DFT results

With DFT-PBEsol, we obtain for Nd₂O₂Se in P3̄m1, #164 (+2% biaxial strain in the (0001) plane) a density of states within about 0.2 eV of the Fermi energy of 5.091 states/eV per atom, a DOS spin polarization near E_F of 100 % and a largest atomic spin magnetic moment of 3.024 μB.
Calculations on HInO2 in Pa-3 with PET-OMat-S+D3(BJ) (machine-learned potential) yield a G_H of 64.34 GPa, a VRH Young's modulus of 169.8 GPa, a C11 of 239.5 GPa, a C12 of 115.7 GPa, a C44 of 66.03 GPa and a ν_H of 0.320.
With SevenNet-l3i5 (machine-learned potential), we obtain for Al₂Ga₂GeO₈ in Cm, #8 (+0.8% biaxial strain in the (001) plane) a volume of 10.9 Å^3/atom.
With DFT-r2SCAN, we obtain for ordered InP₀.₅As₀.₂₅Sb₀.₂₅ in R3m, #160 a volume of 28.7 Å^3/atom.